We ran rMS-RPBEl on Au<sub>5</sub>SiP (P4/mmm) and found that its density of states N(E) averaged over approximately E<sub>F</sub> ± 0.2 eV is 0.289 states/eV per atom.
When Ga<sub>4</sub>GeBi<sub>2</sub>Se (I-42m) is calculated with r²SCAN, the density of states N(E) averaged over approximately E<sub>F</sub> ± 0.2 eV is 0.021 states/eV per atom.
We ran MS1 on Ti<sub>2</sub>TaAl<sub>3</sub> (P2/m) and found that its density of states N(E) averaged over approximately E<sub>F</sub> ± 0.2 eV is 0.626 states/eV per atom.
We ran GGA-PBEsol on SrNiAuCd (R3m) (+4.5% biaxial strain in (11-20), no Poisson relaxation) and found that its density of states N(E) averaged over approximately E<sub>F</sub> ± 0.2 eV is 0.518 states/eV per atom, its average Fermi velocity is 5.216 10⁵ m/s, its E(ε) − E(0) is 28.50 meV per atom and its average of the two in-plane principal stresses (tension taken as positive) is 4.052 GPa.
When TaPd2 (Immm) (-0.75% biaxial strain in the (100) plane) is calculated with HSE, the density of states N(E) averaged over approximately E<sub>F</sub> ± 0.2 eV is 0.442 states/eV per atom, the average Fermi velocity is 5.931 10⁵ m/s, the E(ε) − E(0) is 0.840 meV per atom and the average of the two in-plane principal stresses (tension taken as positive) is -1.423 GPa.
When PdAu4Sn (C2/m) (+1.5% biaxial strain in the (010) plane) is calculated with DFT-LDA, the density of states N(E) averaged over approximately E<sub>F</sub> ± 0.2 eV is 0.343 states/eV per atom.
We ran r²SCAN on HfCuAl (Immm) (on the lattice of HfCuZn) and found that its density of states N(E) averaged over approximately E<sub>F</sub> ± 0.2 eV is 0.694 states/eV per atom, its ħω_p (directional average) is 4.698 eV and its ρ<sub>0λ</sub> averaged over transport directions is 10.21 10⁻¹⁶ Ω m².
We ran PBEsol+SOC on Mn2CoGa (F-43m) and found that its density of states N(E) averaged over approximately E<sub>F</sub> ± 0.2 eV is 1.161 states/eV per atom, its highest spin magnetic moment among all atomic sites is 3.147 μB and its maximum on-site orbital magnetic moment (absolute value) is 0.061 μB.
When Hf4CuGa (I422) (on the lattice of Ta4CuGa) is calculated with GGA-PBEsol, the density of states N(E) averaged over approximately E<sub>F</sub> ± 0.2 eV is 1.031 states/eV per atom.
We ran LAK on Ti<sub>2</sub>Mo<sub>2</sub>GeSi (P4mm) (lattice fixed to that of Ti<sub>2</sub>V<sub>2</sub>GeSi) and found that its density of states N(E) averaged over approximately E<sub>F</sub> ± 0.2 eV is 0.521 states/eV per atom.
We ran DFT-LDA on VTi2SiC4 (P3m1) (-1.5% uniaxial strain along [11-20], other dimensions held) and found that its density of states N(E) averaged over approximately E<sub>F</sub> ± 0.2 eV is 0.368 states/eV per atom.
When Ba<sub>4</sub>GeP (P4/mmm) is calculated with SCAN, the density of states N(E) averaged over approximately E<sub>F</sub> ± 0.2 eV is 0.625 states/eV per atom.